Computed values

| crystal | case | method | remark | k<sub>ion</sub> (Maxwellian electrons, k<sub>BT</sub> = 2 eV) [m³/s] | k<sub>ion</sub> (Maxwellian electrons, k<sub>BT</sub> = 3 eV) [m³/s] | k<sub>ion</sub> (Maxwellian electrons, k<sub>BT</sub> = 5 eV) [m³/s] | k<sub>ion</sub> (Maxwellian electrons, k<sub>BT</sub> = 10 eV) [m³/s] |
|---|---|---|---|---|---|---|---|
| gaseous Ni(vtms)(CO)2 | name: dicarbonyl(vinyltrimethylsilane)nickel | binary-encounter-Bethe (BEB) theory on G0W0 levels//ωB97X-D3(BJ) | not checked against measurements | 8.2e-16 | 5.8e-15 | 3.6e-14 | 1.9e-13 |
| gaseous SiH(NMe2)2 | name: bis(dimethylamido)hydridosilicon | binary-encounter-Bethe (BEB) theory on G0W0 levels//ωB97X-D3(BJ) | not checked against measurements | 1e-15 | 6.2e-15 | 3.3e-14 | 1.6e-13 |
| gaseous SiMe2(NHSiMe3) | name: dimethyl(trimethylsilylamido)silicon | binary-encounter-Bethe (BEB) theory on G0W0 levels//ωB97X-D3(BJ) | not checked against measurements | 1e-15 | 6.6e-15 | 3.9e-14 | 1.9e-13 |
| gaseous BF2(OH) | name: difluoro(hydroxy)borane | binary-encounter-Bethe (BEB) theory on G0W0 levels//ωB97X-D3(BJ) | not checked against measurements | 1.4e-17 | 2.4e-16 | 2.8e-15 | 2.3e-14 |
| gaseous VCl3(NiPr2) | name: trichloro(diisopropylamido)vanadium | binary-encounter-Bethe (BEB) theory on G0W0 levels//ωB97X-D3(BJ) | not checked against measurements | 6.3e-16 | 5.8e-15 | 4.1e-14 | 2.2e-13 |
| gaseous SbH2Cl | name: chlorodihydridoantimony | binary-encounter-Bethe (BEB) theory on G0W0 levels//ωB97X-D3(BJ) | not checked against measurements | 2.9e-16 | 2.4e-15 | 1.5e-14 | 7.4e-14 |
| gaseous ZrCl2(NMe2)2 | name: dichlorobis(dimethylamido)zirconium | binary-encounter-Bethe (BEB) theory on G0W0 levels//ωB97X-D3(BJ) | not checked against measurements | 7.8e-16 | 6.2e-15 | 4e-14 | 2e-13 |
| gaseous GeI3 | name: triiodogermyl radical | binary-encounter-Bethe (BEB) theory on G0W0 levels//ωB97X-D3(BJ) | not checked against measurements | 1.2e-15 | 8.6e-15 | 4.6e-14 | 1.9e-13 |
| gaseous Ge(CH2SiMe3)Cl3 | name: trichloro(trimethylsilylmethyl)germane | binary-encounter-Bethe (BEB) theory on G0W0 levels//ωB97X-D3(BJ) | not checked against measurements | 4.9e-16 | 4.9e-15 | 3.6e-14 | 2e-13 |